[DFT-HSE06] monoclinic InGaBAlAs4 (space group No. 6): calculated direct gap Eg,dir = 0.467 eV, directional harmonic mean hole mass ⟨1/mh*⟩⁻¹ = 0.123 m_e
[DD-RSH-CAM] anatase TiO2: calculated band gap = 4.48 eV; vs experimental value: band gap = 3.2 eV (anatase)
[DFT-PBEsol] orthorhombic KTaO3 (space group No. 65): lowest q = 0 optical phonon frequency ν_opt (minus sign if imaginary) = 55.19 cm⁻¹
[DFT-HSE06] FeSi-type OsSi (space group No. 198): calculated band gap = 1.17 eV; vs experimental value: band gap = 0.34 eV (direct)
[DFT-r2SCAN] trigonal TaNbSi2C4 (space group No. 156): E_f = 0.01 eV atom⁻¹
[DFT-PBEsol] tetragonal BaIrGe (space group No. 129): electronic density of states near the Fermi level (within about 0.2 eV) = 0.753 states/eV per atom, Hill shear modulus = 20.20 GPa, E_VRH = 48.06 GPa, elastic stiffness coefficient c11 = 114.0 GPa, elastic stiffness coefficient c12 = 34.13 GPa, elastic stiffness coefficient c13 = 11.98 GPa
[r2SCAN+SOC] trigonal CaMgRh2Ge2 (space group No. 164): E_f = -0.72 eV atom⁻¹
[DFT-r2SCAN] ScPdZnSn (space group F-43m): ρ_calc = 7.844 g/cc, average nearest-neighbor distance ⟨dNN⟩ = 2.846 Å, lattice parameter a = 6.574 Å, mean bond length between the Zn site and its 8 nearest neighbours = 2.846 Å